Computed values

Crystal, Case, Theory, Remark, Result
amorphous SiO2 surface with an OH density of 4.1 nm⁻², "reaction O-H* + MoO2Cl2 → O-MoO2Cl* + HCl at a full inhibitor layer of benzotriazole (bound by benzotriazole + OH* → C6H4N3* + H2O; 2.1 per nm²), less one molecule per cell,, surface cell area 1.45 nm², p = 10 Pa", transition-state theory on r2SCAN+rVV10, not checked against measurements; one patch of a glass that a learned potential made; the reference layer relaxed to a lower form; the slab has a lower form; with estimated vibrations, Arrhenius activation energy of the reaction from the adsorbed state (400 °C) 1.08 eV; log10 of the prefactor of the reaction from the adsorbed state in s⁻¹ (400 °C) 13.2; log10 of the rate constant of the reaction from the adsorbed state in s⁻¹ (400 °C) 5.1; log10 of the reverse rate constant in s⁻¹ (400 °C) 10.8; Arrhenius activation energy of desorption of the gaseous product (400 °C) 0.33 eV; log10 of the prefactor of desorption of the gaseous product in s⁻¹ (400 °C) 15.2
amorphous Al2O3 with 7.2 OH per nm², "reaction O-H* + SiCl4 → O-SiCl3* + HCl, 1.11 nm² cell, gas at 10 Pa", transition-state theory on HSE06-D3(BJ)//r2SCAN+rVV10, r2SCAN+rVV10 missed its lab check on sticking probabilities; a higher saddle may lie on the way; includes a surface proton's move; one patch of a glass that a learned potential made; other bonds change too; the slab has a lower form, Arrhenius activation energy of the reaction from the adsorbed state (250 °C) 0.18 eV; log10 of the rate constant of the reaction from the adsorbed state in s⁻¹ (250 °C) 10.8
clean ruthenium (0001) surface, "reaction Ru(cymene)(chd) → C16H21Ru* + H* (by C-H scission; Ru(cymene)(chd) = (1,3-cyclohexadiene)(p-cymene)ruthenium) at a full inhibitor layer of bis(dimethylamino)dimethylsilane (bound by SiMe2(NMe2)2 → SiC6H17N2* + ½ H2; 1.9 per nm²), less one molecule per cell,, surface cell area 1.57 nm², p = 10 Pa", transition-state theory on r2SCAN+rVV10, "not checked against measurements; from a constrained structure, not a true saddle; the top may be a constrained point on the way into the layer; with estimated vibrations", Arrhenius activation energy of the reaction from the adsorbed state (250 °C) 0.96 eV; log10 of the prefactor of the reaction from the adsorbed state in s⁻¹ (250 °C) 13.0; log10 of the rate constant of the reaction from the adsorbed state in s⁻¹ (250 °C) 3.8; log10 of the reaction probability per collision (250 °C) -2.4
amorphous HfO2 surface with an OH density of 6.7 nm⁻², "reaction Hf(NEtMe)4 → HfC12H32N4(H)* (in which the surface's O-H bond parts, with what it took from the surface in brackets; Hf(NEtMe)4 = tetrakis(ethylmethylamido)hafnium) at a full inhibitor layer of aniline (bound by aniline + OH* → C6H6N* + H2O; 4.2 per nm²), less one molecule per cell,, surface cell area 1.19 nm², p = 10 Pa", transition-state theory on optB88-vdW//r2SCAN+rVV10, not checked against measurements; crowded by its periodic images; one patch of a glass that a learned potential made; with estimated vibrations, "Arrhenius activation energy of the reaction from the adsorbed state (250 °C) 0.17 eV; log10 of the rate constant of the reaction from the adsorbed state in s⁻¹ (250 °C) 9.4; log10 of the forward rate per site in s⁻¹, ignoring the reverse reaction (250 °C) 3.9"
"OH/NH-covered β-Si3N4(0001), with 6.0 OH nm⁻² and 6.0 NH nm⁻²", "reaction Ru(chd)(CO)3 → Ru(chd)(CO)2* + CO (Ru(chd)(CO)3 = tricarbonyl(1,3-cyclohexadiene)ruthenium), surface cell area 1.50 nm², p = 10 Pa", transition-state theory on optB88-vdW//r2SCAN+rVV10, r2SCAN+rVV10 missed its lab check on sticking probabilities; the slab has a lower form, Arrhenius activation energy of the reaction from the adsorbed state (250 °C) 1.44 eV; log10 of the rate constant of the reaction from the adsorbed state in s⁻¹ (250 °C) -0.6; log10 of the reverse rate constant in s⁻¹ (250 °C) 10.8; log10 of the reaction probability per collision (250 °C) -12.3
clean molybdenum (110) surface, "reaction MoCl5 → MoCl5* (between the inhibitors) at a full inhibitor layer of 1-octanethiol (bound by OctSH → C8H17S* + ½ H2; 5.9 per nm²), less one molecule per cell,, surface cell area 1.54 nm², p = 10 Pa", transition-state theory on rev-vdW-DF2//r2SCAN+rVV10, "not checked against measurements; each molecule is taken to wait as the bound ion; from a constrained structure, not a true saddle; the adsorbed precursor is ionized, so this holds only at about one per cell; the inhibitors move aside, over an unknown barrier; the reference layer relaxed to a lower form; the top may be a constrained point on the way into the layer; with estimated vibrations", Arrhenius activation energy of the reaction from the adsorbed state (400 °C) 1.24 eV; log10 of the rate constant of the reaction from the adsorbed state in s⁻¹ (400 °C) 2.9
clean copper (110) surface, "reaction H2 → H* + H*, surface cell area 1.08 nm², p = 10 Pa", transition-state theory on optB88-vdW//r2SCAN+rVV10, r2SCAN+rVV10 missed its lab check on barriers, Arrhenius activation energy of the reaction from the adsorbed state (250 °C) 0.48 eV; log10 of the rate constant of the reaction from the adsorbed state in s⁻¹ (250 °C) 8.0; log10 of the reverse rate constant in s⁻¹ (250 °C) 5.6; log10 of the reaction probability per collision (250 °C) -7.4
"amorphous MoO3 surface bearing 4.1 OH groups per square nanometer, a model of the native oxide on Mo metal", "reaction O-H* + Ru(dmbd)(CO)3 → O-Ru(CO)3(dmbd·H)* (Ru(dmbd)(CO)3 = tricarbonyl(2,3-dimethylbutadiene)ruthenium), surface cell area 1.46 nm², p = 10 Pa", transition-state theory on HSE06-D3(BJ)//r2SCAN+rVV10, r2SCAN+rVV10 missed its lab check on sticking probabilities; a lower path may exist; a structure isn't fully relaxed; an electron probably moves on adsorption; its electronic state is in doubt; one patch of a glass that a learned potential made; the path was followed in a higher electronic state, "Arrhenius activation energy of the reaction from the adsorbed state (250 °C) 0.48 eV; log10 of the rate constant of the reaction from the adsorbed state in s⁻¹ (250 °C) 8.9; log10 of the forward rate per site in s⁻¹, ignoring the reverse reaction (250 °C) 1.6"
"AlN(0001) fully covered by NH2 and NH3 in a 3:1 ratio, one per top Al site", "reaction NH2* + butanal → N=C4H8* + H2O, surface cell area 1.00 nm², p = 10 Pa", transition-state theory on HSE06-D3(BJ)//r2SCAN+rVV10, "r2SCAN+rVV10 missed its lab check on sticking probabilities; a higher saddle may lie on the way; a lower path may exist; a lower, reacted state exists; other bonds change too; the polar slab has an unscreened field; with estimated vibrations", Arrhenius activation energy of the reaction from the adsorbed state (250 °C) 1.95 eV; log10 of the rate constant of the reaction from the adsorbed state in s⁻¹ (250 °C) -8.1; log10 of the reverse rate constant in s⁻¹ (250 °C) -3.1; log10 of the reaction probability per collision (250 °C) -21.1
clean tungsten (110) surface, "reaction SiPh(OMe)3 → C9H13O3Si* + H* (by C-H scission; SiPh(OMe)3 = trimethoxy(phenyl)silane), surface cell area 1.13 nm², p = 10 Pa", transition-state theory on optB88-vdW//r2SCAN+rVV10, r2SCAN+rVV10 missed its lab check on sticking probabilities; crowded by its periodic images; with estimated vibrations, Arrhenius activation energy of the reaction from the adsorbed state (250 °C) 0.81 eV; log10 of the rate constant of the reaction from the adsorbed state in s⁻¹ (250 °C) 5.5; log10 of the reverse rate constant in s⁻¹ (250 °C) 4.4; log10 of the reaction probability per collision (250 °C) 0.0
clean TiN (100) facet, "reaction HfCl4 → HfCl3* + Cl* at a full inhibitor layer of pyridine (bound by pyridine → C5H4N* + ½ H2; 4.5 per nm²), surface cell area 1.78 nm², p = 10 Pa", transition-state theory on r2SCAN+rVV10, "not checked against measurements; from a constrained structure, not a true saddle; other bonds change too; the inhibitors move aside, over an unknown barrier; the top may be a constrained point on the way into the layer; with estimated vibrations", "Arrhenius activation energy of the reaction from the adsorbed state (250 °C) 1.49 eV; log10 of the prefactor of the reaction from the adsorbed state in s⁻¹ (250 °C) 13.0; log10 of the rate constant of the reaction from the adsorbed state in s⁻¹ (250 °C) -1.3; log10 of the reverse rate constant in s⁻¹ (250 °C) 1.9; log10 of the forward rate per site in s⁻¹, ignoring the reverse reaction (250 °C) -10.9"